First-principles data

Task: estimate the DFT-r2SCAN result for an H atom (neighbours In at 1.80 Å (which has 4 O), Zn at 2.19 Å (4 O); nearest O at 2.56 and 2.62 Å) at interstitial H (charge -1; as H on metal; nearest metals In at 1.8 Å, Zn at 2.2 Å, Zn at 2.9 Å, Zn at 2.9 Å and Ga at 3.1 Å) in amorphous In-Ga-Zn-O (In:Ga:Zn = 1:3:2) (remark: such values missed their lab check, which had only other elements; a learned potential made the glass; usually not the lowest form at this charge; includes a lasting rearrangement of the glass).
Answer: C_Q(²H) 0.055 MHz and η_Q 0.03

Task: estimate the rev-vdW-DF2//r2SCAN+rVV10 result for the reaction O-H* + SiH2(NHtBu)2 → O-SiH(NHtBu)2* + H2 (first ligand exchange) on (101)-oriented alpha-cristobalite SiO2 with a silanol number of 4.9 OH/nm2 (all single silanols) (cell area 1.63 nm²) (remark: not checked against measurements).
Answer: initial-state adsorption energy ΔE_ads (negative if energetically favourable) -1.16 eV, energy of the separated products relative to the separated reactants -1.99 eV, ΔE_rxn from separated reactants to products still adsorbed on the surface -2.04 eV and energy of desorption of the volatile reaction product 0.05 eV

Task: estimate the RPBE//rev-vdW-DF2 result for the reaction IrH(PF3)4(g) + 2 SiH2I2(g) → IrSi(s) + SiI4(g) + 4 PF3(g) + 5/2 H2(g) (remark: this method missed its lab check, putting depositions too far uphill).
Answer: reaction energy (electronic) 0.52 eV, reaction free energy at 200 °C with each gas at 1 bar -2.73 eV, reaction free energy at 300 °C with each gas at 1 bar -3.34 eV and reaction free energy at 400 °C with each gas at 1 bar -3.94 eV

Task: estimate the r2SCAN-D4//ωB97X-D3(BJ) result for the gas-phase dissociative ionization e⁻ + GaH2Br → GaH2⁺ + Br + 2 e⁻ (remark: not checked against measurements).
Answer: thermodynamic threshold energy at 0 K 11.14 eV

Q: What does ωB97M-V//ωB97X-D3(BJ) give for the splitting of a free PbOF molecule into neutral PbF and O fragments (remark: not checked against measurements)?
A: The bond dissociation energy at 0 K is 2.69 eV.

Q: What does PBE0-D3(BJ)/SMD//B3LYP-D4 give for Si–H bond scission by HF2⁻(aq) in the SiGe model cluster Si(GeH3)(OH)2–H (associative pathway, 3 additional explicit waters, etchant concentration 1 mol/L) (remark: this method missed its lab check; the change with temperature is unreliable)?
A: The base-10 logarithm of the per-bond Eyring rate in s⁻¹ at 80 °C and an etchant concentration of 1 mol L⁻¹ is 3.2.

Q: What does RPBE//r2SCAN+rVV10 give for the reaction O-H* + Ti(OiPr)4 → O-Ti(OiPr)3* + iPrOH (first ligand exchange) on amorphous HfO2 with 6.7 OH/nm² (1.19 nm² supercell) (remark: r2SCAN+rVV10 missed its lab check on barriers; one patch of a glass that a learned potential made)?
A: The overall kinetic barrier for reaction and desorption (largest cumulative climb between any state and a later one) is 0.98 eV.

Task: estimate the PBE0-D3(BJ)//ωB97X-D3(BJ) result for the gas-phase ion-pair formation e⁻ + InMeBr2 → InBr2⁻ + CH3⁺ + e⁻ (remark: not checked against measurements).
Answer: thermodynamic threshold energy at 0 K 9.28 eV

Q: What does PBEsol ΔSCF on r2SCAN+rVV10 geometries give for a surface Mo atom (bonded to O and 10 Mo, and to N of the adsorbate; 1.1 Å below the adsorbate-free surface's top heavy atom) beside the adsorbed product of the step NH3 → NH2* + H* (NH3 dissociates at a bond to H) on Mo(110)-(2×1) with 0.5 ML of O in threefold hollow sites (coverage = 0.89/nm2) (remark: the product may have lower forms)?
A: The Mo 3d5/2 core-level binding energy relative to E_F (calibrated against one experimental peak) is 228.10 eV and the ΔBE(Mo 3d5/2) vs. the substrate peak is 0.20 eV.

Task: estimate the HSE06 (relaxed in HSE06) result for interstitial molecular O2 in amorphous indium zinc oxide (In:Zn = 1:3) (at a site beside a void where it rests at charge 0 as a triplet O2 molecule, with O bonded to Zn at 2.36 Å, and O bonded to Zn at 2.31 Å) (remark: a learned potential made the glass; not checked against measurements, and a related check on crystals missed; one site in one model).
Answer: transition level ε(-/2-) measured down from the CBM 0.58 eV

Q: What does RPBE//rev-vdW-DF2 give for B(ads) on Cu(111) (remark: the same calculation in rev-vdW-DF2 missed its lab check)?
A: The ΔE_form (ref. BH3(g) and H2(g)) is 1.16 eV.

Task: estimate the HSE06 ΔSCF on r2SCAN+rVV10 geometries result for a surface Zr atom (bonded to 6 O, and to C of the adsorbate; 1.4 Å below the adsorbate-free surface's top heavy atom) beside intact adsorbed Ru(EtCp)2 on bare monoclinic-phase ZrO2 (-111) substrate (coverage = 0.75/nm2) (remark: its lab check passed, but had no case like this; less sure for a transition metal in a compound).
Answer: ΔBE(Zr 3d5/2) vs. the substrate peak 0.05 eV

Task: estimate the PBE0-D3(BJ)/SMD//B3LYP-D4 result for the aqueous cleavage of the Ge-Si bond of GeH2(SiH3)-SiH3 (a cluster model of SiGe) by water (helped by HF) (3 further explicit waters, etchant at 1 mol/L, direct path with no adduct) (remark: this method missed its lab check; ωB97M-V's barriers for Ge and SiGe are far above those from measured etch rates).
Answer: overall free-energy barrier ΔG‡ (25 °C, largest climb from the reactants or any earlier minimum) 185.0 kJ mol⁻¹ and base-10 logarithm of the per-bond Eyring rate in s⁻¹ at 25 °C and an etchant concentration of 1 mol L⁻¹ -19.6

Q: What does optB88-vdW//rev-vdW-DF2 give for Mo/N-terminated β-Mo2N(001) covered with atomic fluorine (supercell area of 1.08 nm²) (remark: not checked against measurements)?
A: The E_form per adsorbate (mean, 0.9 nm⁻², F2(g) reference) is -4.22 eV, the E_form per adsorbate (mean, 3.7 nm⁻², F2(g) reference) is -4.19 eV, the E_form per adsorbate (mean, 5.6 nm⁻², F2(g) reference) is -4.17 eV, the E_form per adsorbate (mean, 9.3 nm⁻², F2(g) reference) is -3.98 eV, the E_form per adsorbate (mean, 11.1 nm⁻², F2(g) reference) is -3.94 eV and the E_form per adsorbate (mean, 13.0 nm⁻², F2(g) reference) is -3.72 eV.

Q: What does DFT-HSE06 give for Se at the Ge site of monolayer GeSe in its puckered, phosphorene-type phase (free-standing) (remark: an unsure charge correction; such values missed their lab check)?
A: The transition level ε(-/2-) measured from the VBM is 1.14 eV, the transition level ε(-/2-) measured down from the CBM is 0.76 eV and the (-1/-2) charge transition level relative to the vacuum level is -3.97 eV.

Q: What does ωB97M-V with measured sublimation enthalpies give for the reaction RhCl(PF3)2(g) + 1/6 Al(CH3)3(g) → Rh(s) + 1/6 AlCl3(g) + 2 PF3(g) + 1/2 CH3Cl(g) (remark: this method missed its lab check)?
A: The ΔH_r at 298 K is -1.01 eV.

Q: What does r2SCAN+rVV10 give for one Ir atom on a free-standing octahedral (1T) HfS2 monolayer missing one S atom from the upper face and a nearest S atom from the lower face (as adsorbed) (remark: the spin state depends on the k-mesh)?
A: The m_Hirshfeld(Ir) is 0.01 μ_B and the net spin magnetization is 1 μ_B.

Task: estimate the ωB97M-V/C-PCM//B3LYP-D4 result for the aqueous cleavage of the Si-N bond of Si(NH2)2F-NHSiH3 (a cluster model of silicon nitride) by water (helped by H3PO4) (3 further explicit waters, etchant at 1 mol/L, associative path) (remark: this method missed its lab check).
Answer: Gibbs free energy of the reactant complex relative to the separated reactants at 25 °C 20.3 kJ mol⁻¹, ΔG‡(TS1) vs. separated reactants (Si–O formation, 25 °C) 28.5 kJ mol⁻¹, ΔG of the first intermediate (adduct) vs. separated reactants at 25 °C -9.2 kJ mol⁻¹, ΔG(separated reactants → TS2) at 25 °C with 2 H transfers in TS2 8.9 kJ mol⁻¹, Gibbs energy ΔG of the 2nd intermediate (addition complex) relative to the infinitely separated reactants at 25 °C -49.5 kJ mol⁻¹ and G(TS3, Si-O forming) − G(separated reactants) at 25 °C -24.7 kJ mol⁻¹

Task: estimate the PBE0-D3(BJ)/SMD//B3LYP-D4 result for Si–O bond cleavage in Si(OH)3-OHf(OH)3 (hafnium silicate cluster model) by HF in aqueous solution (associative pathway, 3 additional explicit waters, etchant concentration 1 mol/L) (remark: this method missed its lab check; includes the metal's uptake of water; the metal may hold too few waters; forms with a further bridge, which can be much lower, were left out).
Answer: relative Gibbs energy of the post-reaction complex (25 °C, separated reactants as zero) -23.7 kJ mol⁻¹

Q: What does r2SCAN-D4//ωB97X-D3(BJ) give for the gas-phase dissociation Fe(CO)3(NMe3) → Fe(CO)3 + NMe3 (remark: not checked against measurements)?
A: The bond dissociation energy at 0 K is 1.50 eV.

Task: estimate the B2GP-PLYP-D3(BJ)//ωB97X-D3(BJ) result for the gas-phase dissociative ionization e⁻ + Fe(OH)(Me-amd) → Fe(OH)⁺ + Me-amd + 2 e⁻ (Me-amd: N,N'-dimethylacetamidinato) (remark: not checked against measurements).
Answer: thermodynamic threshold energy at 0 K 11.80 eV

Q: What does LAK on r2SCAN geometries give for an O atom (neighbours Ga at 1.82 Å (which has 3 O), Ga at 1.84 Å (4 O), In at 2.27 Å (5 O); 3.22 Å from the defect) at an O vacancy (charge +1; the missing O was bonded to 1 In, 2 Ga and 1 Zn; nearest metals Ga at 1.9 Å, Ga at 2.1 Å, In at 2.3 Å, Zn at 2.5 Å and Ga at 2.9 Å) in reduced-density amorphous InGaZnO4 (ρ = 4.75 g cm⁻³) (remark: not checked against measurements; a learned potential made the glass; this form is never the stable one in HSE06)?
A: The oxygen-17 isotropic hyperfine coupling (HFC) is -64.4 MHz, the ¹⁷O hyperfine coupling A_xx (smallest-magnitude principal value) is -52.9 MHz, the ¹⁷O hyperfine principal value (intermediate in magnitude) is -53.5 MHz and the ¹⁷O HFC tensor principal value of greatest magnitude is -86.7 MHz.

Q: What does ωB97X-D3(BJ) give for the product-side complex along the gas-phase abstraction path from MoF5 + CH3 to MoF4 + CH3F (triplet state)?
A: The distance between the Mo and F atoms whose bond is broken in the reaction is 2.28 angstrom, the molybdenum-fluorine bond order from Mayer analysis for the bond that the reaction breaks is 0.18, the C–F distance (bond formed in the reaction) is 1.42 angstrom and the Mayer bond order of the C–F bond formed in the reaction is 0.75.

Q: What does DFT-PBEsol give for the step edge parallel to [1-11] between (110) terraces of MoSi2 (C11b structure, unreconstructed, one layer high, from the vicinal (4 3 -1) surface with terraces 13.7 Å wide, lowest-energy edge termination in PBEsol at midway chemical potentials, whose least coordinated atom is Si with 5 neighbours, stoichiometric, mean over the Mo atoms with 8 neighbours within 3.13 Å)?
A: The outward displacement from the bulk position normal to the vicinal surface is -0.11 angstrom, the average bond length change relative to bulk is -1.1 % and the ε_d − E_F (occupied states only) is -2.38 eV.